First-principles data

Formula  Symmetry  Functional  Result
Ba1 Ge1 S3  P2₁/c, #14  r2SCAN+rVV10  elastic constant (C44) 22.7 GPa; elastic constant (C55) 20.3 GPa; elastic constant (C66) 19.9 GPa; elastic constant (C15) 5.7 GPa; elastic constant (C25) 4.4 GPa; elastic constant (C35) -2.3 GPa
Cu1 Y3 Zn3  C2/m, #12  r²SCAN  energy of formation -0.34 eV per atom
Hg1 I6 Tl4  P4/mnc, #128  r2SCAN+rVV10  mean Bader charge (Tl) 0.61 e; mean Bader charge (Hg) 0.46 e; mean Bader charge (I) -0.48 e
Mg3HfRh4  R-3m  r²SCAN  width of hyperbolic range 0.00 eV; mean interband ε2 from 800 to 2500 nm 27
Fe2 O7 P1 V1  Cm, #8  r2SCAN+U  mean Bader charge (Fe) 1.56 e; mean Bader charge (V) 2.33 e; mean Bader charge (P) 3.89 e; mean Bader charge (O) -1.34 e
Sr2In  Pnma  r²SCAN  width of hyperbolic range 0.00 eV; mean interband ε2 from 800 to 2500 nm 24
Ba4 P2 Sb1  I4̄2d, #122  r2SCAN+rVV10  magnetisation 0.026 T; spin polarisation at Fermi level -34 %
Sr6CuAg  P-31c  r²SCAN  field gradient Vzz (Sr) -4.36 ×10²¹ V/m²; field gradient's asymmetry (Sr) 0.35; quadrupole coupling size (Sr) 32.1 MHz; highest NQR line (Sr) 5.30 MHz; field gradient Vzz (Cu) 0.36 ×10²¹ V/m²; field gradient's asymmetry (Cu) 0.00